First-principles data

formula; space group; method; reflectance (450 nm) [%]; reflectance (550 nm) [%]; reflectance (633 nm) [%]; reflectance (650 nm) [%]
tetragonal NbPd12Cu3; P4/mmm; r2SCAN; 56; 63; 69; 69
Sr2Ir3AuGa4; P-4m2; r2SCAN; 56; 56; 58; 58
orthorhombic AmPt; Cmcm; r2SCAN; 47; 47; 47; 47
cubic TiTaWIr; F-43m; r2SCAN; 59; 63; 67; 65
tetragonal Ca2Pd4GeSb3; P-4m2; r2SCAN; 25; 58; 65; 66
L21 PrCu2In; -; r2SCAN; 46; 55; 52; 51
tetragonal Hf2PdAl2; P4/mbm; r2SCAN; 52; 51; 52; 53
orthorhombic SrCa5Mg6; Cmmm; r2SCAN; 59; 58; 57; 58
orthorhombic ScMgPt2; Cmmm; r2SCAN; 49; 64; 69; 70
cubic Ga2Sn; Fd-3m; r2SCAN; 93; 93; 93; 93
MgTaCoIr; F-43m; r2SCAN; 51; 48; 49; 48
AgSn2Sb; R-3m; r²SCAN+rVV10; 82; 81; 79; 79
Ni5Ir; P-62m; r2SCAN; 68; 68; 69; 69
Ni5Zn6; Immm; r2SCAN; 40; 56; 63; 64
MgPtCuAu; Pmmm; r2SCAN; 55; 64; 64; 65
monoclinic Sr2AgSi2; C2/m; r2SCAN; 38; 38; 38; 39
monoclinic Mg3ZnGa; C2/m; r2SCAN; 80; 79; 74; 73
Zr5CuPb3; P63/mcm; r2SCAN; 46; 48; 47; 46
tetragonal Fe2AuAl3; P4/mmm; r2SCAN; 43; 52; 58; 58
tetragonal LaAlSn; I4_1md; r2SCAN; 46; 42; 44; 46
tetragonal NiPdAl2; P4/mmm; r2SCAN; 44; 27; 39; 46
tetragonal CaY2In9; P4/mmm; r2SCAN; 72; 76; 76; 76
TiPd9Sb2; P4/mmm; r2SCAN; 59; 62; 62; 61
orthorhombic W2MoB; Cmcm; r2SCAN; 54; 57; 58; 58